Calculated properties

rev-vdW-DF2 gives the band of the bend of OH bonded to Hf and Si (mixed with the bend of OH bonded to Si; motion of the slab's own bonds; 2 modes per cell) at the reacting site before the step Hf-O-H* + SiH3(NiPr2) → Hf-O-SiH3* + HNiPr2 (earlier: HfCl4 binds at O-H and loses Cl as HCl, then H2O replaces the grafted group's Cl with OH, releasing HCl (three times)) on (101) surface of α-cristobalite SiO2 with 4.9 Q³ silanols/nm² (1.6 nm² cell) (remark: such values missed their lab check in r2SCAN+rVV10) a harmonic freq. (intensity-weighted avg.) of 981 cm⁻¹. PBE0-D3(BJ)//ωB97X-D3(BJ) gives the fragmentation of gaseous Ta(SH)3 into Ta(SH)2 and SH⁻ upon electron capture (remark: not checked against measurements; a ground state's spin is unsure; the neutral has a lower form) a thermodynamic energy threshold E_thr at 0 K of 1.69 eV. r2SCAN+rVV10 gives La+W co-substituted HfO2 with the tetragonal P42/nmc structure (cation-site fractions: 12.5% La, 6.25% W) (stress-free, one quasi-random Hf26La4W2O64 cell) (remark: the tetragonal cell is distorted, and is tetragonal only on average) a volume per cation of 34.96 Å3. HSE06 ΔSCF on r2SCAN+rVV10 geometries predicts that a C atom (bonded to 3 H and Al; one of 2 alike) of intact adsorbed AlMe2(OiPr) on hydroxylated α-Al2O3(0001) (15.3 bridging OH/nm²) (coverage 0.73 per nm²) (remark: not checked against measurements) has a ΔBE(C 1s) vs. C bonded to 3 H and Al in AlMe2(OiPr)(g) of -2.13 eV.